Computed values

Crystal  Space group  Method  States at the Fermi level [per eV per atom]
Pd2Ag2Zn  I4/mmm, #139  r²SCAN  0.24
Ta5Se8  C2/m, #12  r²SCAN  0.22
NaYbP2S6  P-1, #2  r²SCAN+rVV10  0.52
Tm3Pd4Ge4  Immm, #71  r²SCAN  0.55
Cr4VTe8  P-3m1  r²SCAN+rVV10  0.30
YMgPt2Ga2  P-3m1  r²SCAN  0.43
La3RhIr2Sn3  P-62m, #189  r²SCAN  0.76
Ni9InSb2  P4/mmm, #123  r²SCAN  0.36
YHf2Fe9  R-3m, #166  r²SCAN  0.45
CoNiPt4  P4/mmm, #123  r²SCAN  0.80
VPd9Sb2  P4/mmm, #123  r²SCAN  0.63
Pd6AuIn2  C2/m  r²SCAN  0.39